{"compound": "zinc-blende InP", "space_group": "No. 216", "system": "O-for-P substitution, charge 0, spin 1/2, about Td symmetry, nucleus: In with 4 P at 2.56 to 2.58 Å, 6.38 Å from the atom with the most spin, mean of 12 alike", "method": "HSE06", "remark": "the isotropic part lacks core polarization", "A_iso(¹¹⁵In) [MHz]": 81.2, "axial hyperfine parameter b for indium-115 (with A∥ = a + 2b) [MHz]": 2.93}
{"compound": "Ge2Zr", "space_group": "No. 63", "system": "lattice parameters ordered b > a > c", "method": "r2SCAN + Boltzmann transport with electron-phonon scattering", "remark": "this method missed its lab check on Hall coefficients for a constant mean free path; so anisotropic that a polycrystal's value can lie far from the mean", "ordinary RH at 295 K (H ∥ a, low-field limit, negative if electron-like) [×10⁻¹⁰ m³/C]": -31.2, "weak-field ordinary Hall coefficient at 295 K with the magnetic field along the b axis [×10⁻¹⁰ m³/C]": -2.50, "ordinary part of the weak-field Hall coefficient at 295 K for H//c (RH < 0 if electron-like) [×10⁻¹⁰ m³/C]": -36.5, "ordinary RH at 295 K (low-field limit, directional average, negative if electron-like) [×10⁻¹⁰ m³/C]": -23.4, "μ_Hall (295 K, e-ph scattering only, from direction-averaged quantities) [cm² V⁻¹ s⁻¹]": 89}
{"compound": "SiBrI2* on Si-terminated Mo3Si(110)", "method": "rev-vdW-DF2", "sum of net atomic Bader charges over the adsorbate [e]": -0.35, "work-function difference between the surface with and without the adsorbate, one adsorbate per 1.35 nm² [eV]": 0.14, "upper end of the adsorbate's harmonic vibrational spectrum [1/cm]": 408}
{"compound": "interstitial O in a-InGaZnO4 at a reduced density of 5.53 g/cm³", "system": "at a site where it rests at charge 0 as a peroxide ion, with O bonded to Ga at 1.91 Å, Zn at 2.02 Å, and O bonded to Zn at 1.90 Å, In at 2.20 Å, Fermi level at the conduction band minimum, against ½O2", "method": "HISS", "remark": "a learned potential made the glass; not checked against measurements, and a related check on crystals missed; a single hole may be bound too weakly; one site in one model; includes a lasting rearrangement of the glass; a lower form of another sort isn't counted", "E^f (q = -1) [eV]": 0.02}
{"compound": "Hg3Zr", "space_group": "No. 221", "system": "relaxed using the r2SCAN functional", "method": "PBEsol + Boltzmann transport with a constant mean free path", "remark": "the same calculation in r2SCAN missed its lab check; the lattice has imaginary phonons at 295 K in one or more functionals; the mean Hall coefficient's sign depends on the scattering that is assumed", "ordinary low-field Hall coefficient RH at 295 K (negative for electrons) [×10⁻¹⁰ m³/C]": 2.06}
{"compound": "gaseous RhH(CO)2", "system": "name: dicarbonylhydridorhodium", "method": "binary-encounter-Bethe (BEB) theory on Hartree-Fock orbitals with an ωB97M-V threshold", "remark": "not checked against measurements; Hartree-Fock's electronic state may differ from DFT's", "kiz (Maxwellian, Te = 2 eV) [m³/s]": 4.1e-16, "kiz (Maxwellian, Te = 3 eV) [m³/s]": 2.7e-15, "kiz (Maxwellian, Te = 5 eV) [m³/s]": 1.5e-14, "kiz (Maxwellian, Te = 10 eV) [m³/s]": 7.4e-14}
{"compound": "α-quartz O2Si", "system": "pair made of a F-for-O substitution and a F-for-O substitution, charge -1, spin 1/2, about C1 symmetry, nucleus: Si with 3 O at 1.65 to 1.68 Å and 1 Si at 2.35 Å, 2.35 Å from the atom with the most spin", "method": "PBEsol on HSE06 geometries", "remark": "this charge is never the stable one", "spin-up minus spin-down electron count in the atom's Voronoi cell [electrons]": 0.234}
{"compound": "reaction Hf(N(CH3)2)2(NH)* → Hf(HN(CH3)2)(N(CH3)2)N* on Hf/N-terminated HfN(100)", "method": "rev-vdW-DF2", "remark": "this method missed its lab check; the program warned about an electronic state", "forward barrier Ea,fwd, referenced to the adsorbed reactant [eV]": 1.86}
{"compound": "single Cu adatom on Ru(0001) covered by one pseudomorphic Ir layer", "method": "transition-state theory on r2SCAN+rVV10", "remark": "not checked against measurements; the added element's arrangement is assumed; only a scale, as the barrier is under 3 kT", "single-path hopping rate in the most favorable direction at 250 °C [s⁻¹]": 1e+11, "single-path hopping rate in the most favorable direction at 400 °C [s⁻¹]": 2e+11}
{"compound": "amorphous Al2O3 with 7.2×10¹⁴ OH/cm²", "system": "reaction [C5H7O2]* + Mo(MeCp)(CO)2(NO) → [C5H7O2]Mo(MeCp)(CO)(NO)* + CO (Mo(MeCp)(CO)2(NO) = dicarbonyl(methylcyclopentadienyl)(nitrosyl)molybdenum) at a full inhibitor layer of acetylacetone (enol) (bound by Hacac + OH* → C5H7O2* + H2O; 3.6 per nm²), less one molecule per cell,, cell footprint 1.11 nm²", "method": "r2SCAN+rVV10", "remark": "an unconfirmed saddle; one patch of a glass that a learned potential made; the slab has a lower form", "Mo–O distance of the forming or breaking bond in the activated complex [angstrom]": 2.51, "Mo–C distance of the forming or breaking bond in the activated complex [angstrom]": 2.66}
{"compound": "clean (110) facet of Mo", "system": "reaction MoO2Cl2 → MoO2Cl* + Cl* at a full inhibitor layer of chlorotrimethylsilane (bound by SiMe3Cl → SiC3H9* + Cl*; 2.0 per nm²), less one molecule per cell,, surface cell area 1.54 nm², p = 10 Pa", "method": "transition-state theory on optB88-vdW//r2SCAN+rVV10", "remark": "not checked against measurements; an upper limit; with estimated vibrations", "log10 γ (γ = reaction probability per collision) at 400 °C": 0.0}
{"compound": "hydroxylated monoclinic HfO2(-111), with 2.3 terminal OH, 2.3 bridging OH and 2.3 H2O per nm²", "method": "r2SCAN+rVV10", "remark": "a thin slab's edges, which may be those of its other face", "E_VBM vs. vacuum level [eV]": -6.57, "conduction band edge position with respect to the vacuum level [eV]": -1.72}
{"compound": "gaseous TiCl(NH2)", "system": "name: amidochlorotitanium", "method": "ωB97M-V//ωB97X-D3(BJ)", "Ti 4s weight in the excess-electron MO of the relaxed anion [%]": 57, "Ti 3d weight in the excess-electron MO of the relaxed anion [%]": 34, "excess-electron orbital weight outside the occupied free-atom shells (relaxed anion) [%]": 8, "root-mean-square radius of the excess electron's orbital at the optimized anion geometry [angstrom]": 2.3}
{"compound": "initially bare Si0.5Ge0.5(100), with buckled dimers (p(2×2)), after adsorbing 13.1 Br per nm²", "system": "removal of one surface atom as SiBr3(g), simulation cell with a 1.23 nm² cross-section parallel to the surface", "method": "r2SCAN+rVV10", "remark": "not checked against measurements; a rebuilt layer, which a real surface needn't reach; an upper bound; one random arrangement of the alloy", "ΔE_removal at the most favorable site found, with any ligands drawn from the surface [eV]": 2.49}
{"compound": "bond scission in a free HfCl4(PH3) molecule to form HfCl4 and PH3", "method": "PBE0-D3(BJ)//ωB97X-D3(BJ)", "remark": "not checked against measurements", "bond dissociation energy D_0 [eV]": 0.45}
{"compound": "Cu(100) with its terrace covered by 3.9 Br per nm²", "system": "etch step *CuBr + *Br → CuBr2(g) (the Cu is an adatom, and takes Br from the terrace), simulation cell with a 1.01 nm² cross-section parallel to the surface", "method": "RPBE//r2SCAN+rVV10", "remark": "not checked against measurements", "energy change of the surface reaction up to the adsorbed products, without desorption [eV]": -0.23}